First-principles data

Task: estimate the GFN1-xTB (tight binding) result for Bi2Te3 in Fdd2 (+2% biaxial strain in the (100) plane) (remark: doubtful: it relaxed to a cell whose proportions differ from the given one's by over 8%).
Answer: E(ε) − E(0) 3.694 meV atom⁻¹ and average in-plane stress (σxx + σyy)/2 (tensile > 0) 0.985 GPa

Task: estimate the SevenNet-0+D3(BJ) (machine-learned potential) result for cinnabar (HgS) in P3221, trigonal (-1.5% biaxial strain in the (11-20) plane).
Answer: E(ε) − E(0) 1.728 meV atom⁻¹ and average in-plane stress (σxx + σyy)/2 (tensile > 0) -0.773 GPa

Task: estimate the PET-MAD-S 1.6 (machine-learned potential) result for monoclinic ordered PbS0.625Se0.125Te0.25 in P2/m, monoclinic (+4.5% uniaxial strain along [001]).
Answer: E(ε) − E(0) 7.480 meV atom⁻¹ and longitudinal stress in uniaxial tension (+) or compression (−) 1.892 GPa

Q: What does r2SCAN meta-GGA give for Cu2GaAlO4 in P-3m1 (-0.8% biaxial strain in the (0001) plane)?
A: The E(ε) − E(0) is 1.614 meV atom⁻¹.